## Mg2LaSnGe in I4mm
r²SCAN results
bulk modulus B$_0$: 58 GPa

## AlGaAu$_2$Ca, thin film exposing the (100) face, thickness t ≈ 8 Å
PBEsol results
lattice parameter a: 4.135 Å
unit-cell parameter b: 11.66 Å
average distance from each atom to its closest neighbor: 2.663 Å
z$_{max}$ − z$_{min}$ of the atomic positions: 6.522 Å